Within HSE06 + Boltzmann transport with a constant relaxation time, Au3 Rb2 Tl1 (Pmma) (relaxed using the r2SCAN functional, a the shortest axis and c the longest) (remark: the same calculation in r2SCAN missed its lab check on Hall coefficients for a constant mean free path; the mean Hall coefficient's sign depends on the scattering that is assumed; so anisotropic that a polycrystal's value can lie far from the mean) is found to have an ordinary weak-field Hall coefficient at 295 K (negative if electron-like) (field along a) of -82.2 ×10⁻¹⁰ m³/C, an ordinary weak-field Hall coefficient at 295 K (negative if electron-like) (field along b) of 59.4 ×10⁻¹⁰ m³/C, an ordinary weak-field Hall coefficient at 295 K (negative if electron-like) (field along c) of 39.3 ×10⁻¹⁰ m³/C and an ordinary weak-field Hall coefficient at 295 K (negative if electron-like) (averaged over directions) of 5.51 ×10⁻¹⁰ m³/C.